Computed values

Calculations on Ag2 La1 Si2 (#123) with LDA yield a heat of formation of -0.5 eV atom⁻¹.
With rMS-RPBEl, we obtain for Ga1 Ta1 Zr1 (#74) a heat of formation of -0.4 eV atom⁻¹.
Calculations on Mo1 Nb1 W10 (#2) with PBEsol yield a heat of formation of 0.0 eV atom⁻¹.
With MACE-MPA-0 (machine-learned potential), we obtain for Hf1 Pd5 (#65) a heat of formation of -0.6 eV atom⁻¹.
Calculations on Ag2 Ca1 Te2 (#164) with LDA yield a heat of formation of -0.7 eV atom⁻¹.
Calculations on Br1 Co1 O6 Sr1 (#149) with HSE06 yield a heat of formation of -0.9 eV atom⁻¹.
With HSE06, we obtain for Cd1 Cu2 Ge1 S1 Se1 Te2 (#8) a heat of formation of -0.4 eV atom⁻¹.
Calculations on Ba2 N1 P2 Sc2 (#139) with HSE06 (remark: doubtful: it includes the strain energy of another functional's geometry) yield a heat of formation of -1.5 eV atom⁻¹.
With PBEsol, we obtain for LiCd2Ti6C3 (Cm) a heat of formation of -0.6 eV atom⁻¹.
With r2SCAN, we obtain for Fr2BaSrF6 (Fm-3m) a heat of formation of -3.6 eV atom⁻¹.
With PBEsol, we obtain for ordered Cd0.25Hg0.75Se (#121) a heat of formation of -0.3 eV atom⁻¹.
Calculations on Bi3 Sn1 (#25) with LDA yield a heat of formation of 0.1 eV atom⁻¹.
Calculations on ZrTiMoCu (F-43m) with PET-MAD-S 1.6 (machine-learned potential) yield a heat of formation of -0.1 eV atom⁻¹.
With vdW-DF2, we obtain for ordered GaP0.8Sb0.2 (#8) (remark: doubtful: it includes the strain energy of another functional's geometry) a heat of formation of -0.2 eV atom⁻¹.
With HSE06, we obtain for Al2 Ta2 Ti1 (#127) a heat of formation of -0.3 eV atom⁻¹.
With LAK, we obtain for C1 Si1 Ti2 (#160) (remark: doubtful: it includes the strain energy of another functional's geometry) a heat of formation of -0.7 eV atom⁻¹.